Computed values

AsGa<sub>4</sub>P<sub>2</sub>Sb [Pm, monoclinic], neutral Vac<sub>Ga</sub> center (next to 3 P and 1 Sb), 32-atom cell, from the pure elements | HSE06 (remark: doubtful: it includes the strain energy of another functional's geometry) | E<sub>f</sub>: 3.51 eV
GeSc<sub>2</sub> [P4/nmm, tetragonal], (101)-oriented surface, 10.6 Å film | PBEsol | specific surface energy: 1.62 J/m2